DFT results

| Crystal | Symmetry | Theory | Remark | Alloy formation enthalpy from the P-43m parent compounds Cu3TaSe4 and Cu3TaS4 [meV per atom] |
|---|---|---|---|---|
| Cu3TaSe2S2 | Cmm2 | r²SCAN+rVV10 | doubtful: it includes the strain energy of another functional's geometry | -3.408 |